| formula | space group | case | method | remark | result |
|---|---|---|---|---|---|
| wurtzite gallium phosphide | P63mc | point defect V_Ga | r²SCAN with HSE06 band edges | further charges may be stable | emission bandwidth at room temperature for electron capture by a center of charge +1 0.34 eV |
| triclinic ordered Hf0.875Zr0.125O2 | P-1 | (11-3) surface plane, terminated by 4 O, with 4 O and 4 O beneath, from the bulk band edges | r2SCAN | - | EA 2.71 eV |
| hexagonal Laves phase TaCr2 | - | (10-10) surface plane, terminated by a half-occupied layer of Cr, with 2 Cr and Ta2Cr beneath | r2SCAN | - | Cr surface-atom displacement along the outward normal, referenced to the slab center -0.15 Å |
| CaLaRh2N2 | P-4m2 | (001) surface, ending in half a plane of Ca over RhN | r2SCAN | - | tensile surface stress τ averaged over in-plane directions 0.0 N/m |
| tetragonal B1 Li1 Si2 | P42/nmc | (101) surface plane, Li-terminated, with 2 Si beneath, from the bulk band edges | HSE06 | - | EA 2.56 eV |
| monoclinic B2 Cu5 O10 Sn1 | P21/c | point defect V_O^{0}, Wyckoff 4e, x = 0.09, y = 0.11, z = 0.41, oxygen-rich growth conditions | r2SCAN | - | ΔEf without atomic relaxation 3.54 eV; Δμ_tot 0.0 Bohr magnetons |
| orthorhombic K1 Na1 Te1 | Pnma | point defect Mg_Na, under the most favorable growth conditions for the defect | r²SCAN+rVV10 with HSE06 band edges | further charges may be stable | E_form at the VBM (q = +1) -1.67 eV; E_form at the VBM (q = -1) 4.57 eV |
| zinc blende ZnO | - | (100) surface plane, terminated by a half-occupied layer of Zn, with O beneath | r2SCAN | - | surface energy 1.82 J/m² |
| tetragonal ordered Sn0.25Ge0.75 | P-4m2 | (100) surface plane, terminated by 2 Ge, with SnGe beneath and, on the other side, SnGe-terminated, with 2 Ge beneath | r2SCAN | - | mean surface energy γ 1.00 J/m²; average of the principal surface stresses (mean of both faces, tension positive) -0.1 N/m |
| orthorhombic ordered NiGe0.5Si0.5 | Pmc21 | (011) surface plane, terminated by a half-occupied layer of Ge, with Si beneath | r2SCAN | - | vacuum work function 4.77 eV |
| rhombohedral barium fluorosilicate | R-3m | point defect Al_Si | r²SCAN with HSE06 band edges | further charges may be stable | zero-phonon transition energy for electron capture by the q = 0 defect 7.53 eV; E_rel (e⁻ capture at q = 0) 2.50 eV; ⟨ħω⟩ (e⁻ capture, initial q = 0) 59 meV; lower bound on the electron–phonon coupling strength (Huang–Rhys S) for electron capture at defect charge 0 42.1; classical NMP barrier (e⁻ capture, initial charge state 0) 2.54 eV; vertical emission energy for radiative electron capture by the 0 state 5.04 eV |
| monoclinic Cu5 Sn2 Te7 | C2 | (112) surface plane, Cu5Sn-terminated, with Sn beneath | r²SCAN+rVV10 | - | vacuum work function 4.51 eV |
| rhombohedral Ag1 O8 S2 V1 | R-3 | (10-14) surface plane, O-terminated, with O and O beneath | r²SCAN+U | - | surface energy 0.45 J/m² |
| BaGa2Se4 | Cccm | interstitial H | DD-RSH-CAM | - | (−/+) transition level above the valence band 2.45 eV; (−/+) transition level below the conduction band 0.99 eV |
| triclinic ordered Mn2Ga0.5Al0.5 | P-1 | (001) surface plane, Mn2Ga-terminated, with Mn2Al beneath | r2SCAN | - | vacuum work function 4.34 eV |
| orthorhombic ordered Mg0.5Zn0.5S | Pmc21 | point defect Fe_Mg, under the most favorable growth conditions for the defect | r²SCAN with HSE06 band edges | - | defect formation energy E^f for a mid-gap Fermi level 0.23 eV |
| corundum-type indium(III) oxide | R-3c | point defect Cl_O | HSE06 | - | (0/+) donor level above the valence band 2.72 eV; (0/+) donor level below the conduction band 0.02 eV |
| triclinic Al11 N1 O15 | P1 | point defect N_O, 1a site at (0.78, 0.74, 0.99) | r²SCAN with HSE06 band edges | - | (0/+) donor level above the valence band 0.97 eV; (0/+) donor level below the conduction band 4.99 eV; (−/0) acceptor level above the valence band 1.51 eV; (−/0) acceptor level below the conduction band 4.44 eV |
| La3Mn4Sn4 | Immm | (001) surface, ending in half a plane of LaSn2 over La | r2SCAN | - | surface energy 1.15 J/m² |
| R-niobium(V) oxide | - | point defect V_O, crystallographic site 4i, (x, y, z) = (0.15, 0, 0.51) | HSE06 | further charges may be stable | emission FWHM at room temperature for hole capture in charge state +1 0.54 eV |
| orthorhombic ordered Hg0.5Cd0.5Te | Pmn21 | point defect Li_Cd | r²SCAN+rVV10 with HSE06 band edges | - | (−/0) acceptor level above the valence band 0.04 eV; (−/0) acceptor level below the conduction band 0.68 eV |
| tetragonal potassium uranate | I4/mmm | point defect V_O, Wyck. 4e, frac. coords [0, 0, 0.15] | HSE06 | further charges may be stable | (+/2+) double donor level above the valence band 1.85 eV; (+/2+) double donor level below the conduction band 2.07 eV; (0/+) donor level above the valence band 3.07 eV; (0/+) donor level below the conduction band 0.85 eV |
| monoclinic Nb9 O25 W1 | C2 | (001) surface plane, terminated by a half-occupied layer of O, with Nb, O, a half-occupied layer of O and Nb beneath | r²SCAN+U | - | vacuum work function 3.32 eV |
| monoclinic Ba2 F10 Mg3 | C2/m | small hole polaron | r2SCAN | - | stabilisation energy of the self-trapped state 1.97 eV; trap level above the valence band edge 4.89 eV; structural distortion energy ΔE_dist 2.92 eV |